First-principles data

[GGA-PBE] As1 Au1 Br1 Sb1 in P3m1, at 2 GPa: electronic density of states near the Fermi level (within about 0.4 eV) = 0.445 states/eV per atom
[LDA] InLiO in P-42m: electronic density of states near the Fermi level (within about 0.4 eV) = 0.275 states/eV per atom
[GGA-PBE] ZrNbN2 in Imma: electronic density of states near the Fermi level (within about 0.4 eV) = 0.390 states/eV per atom
[GGA-PBE] rock-salt InN: electronic density of states near the Fermi level (within about 0.4 eV) = 0.039 states/eV per atom, VRH shear modulus G = 95.43 GPa, VRH Young's modulus = 238.7 GPa, VRH Poisson's ratio = 0.251, polycrystalline P-wave velocity = 5.915 km/s, vt (polycrystal) = 3.412 km/s
[revPBE] Mo2 N3 V1 in P6₃/mmc: electronic density of states near the Fermi level (within about 0.4 eV) = 0.468 states/eV per atom
[GGA-PBEsol] Pt1 S1 Te1 in Cm, -1.5% uniaxial strain along [010]: electronic density of states near the Fermi level (within about 0.4 eV) = 0.296 states/eV per atom, total energy per atom referenced to zero strain = 1.656 meV/atom, uniaxial tensile stress (negative in compression) = -1.654 GPa
[GGA-PBE] C1 Hf2 N6 Zr5 in Cm, +2.4% biaxial strain in the (001) plane, other dimensions held: electronic density of states near the Fermi level (within about 0.4 eV) = 0.303 states/eV per atom
[LAK] C7 Mo2 Si5 in R3m, +1% biaxial strain in the (0001) plane: electronic density of states near the Fermi level (within about 0.4 eV) = 0.247 states/eV per atom
[r²SCAN] Hf1 Ni1 Si2 in Pmm2, at 20 GPa: electronic density of states near the Fermi level (within about 0.4 eV) = 0.354 states/eV per atom
[r2SCAN+rVV10] In1 Te4 V1 in P6̄m2, no spin (remark: doubtful): electronic density of states near the Fermi level (within about 0.4 eV) = 0.731 states/eV per atom
[GFN1-xTB (tight binding)] Mo3 Re1 S8 in P6̄m2, at 0.5 GPa (remark: doubtful: it relaxed to a cell whose proportions differ from the given one's by over 8%): electronic density of states near the Fermi level (within about 0.4 eV) = 0.210 states/eV per atom
[LDA] Hf3 N7 Zr4 in C2/m, +3% biaxial strain in the (100) plane: electronic density of states near the Fermi level (within about 0.4 eV) = 0.311 states/eV per atom, total energy per atom referenced to zero strain = 31.45 meV/atom, mean biaxial stress (tension positive) = 14.40 GPa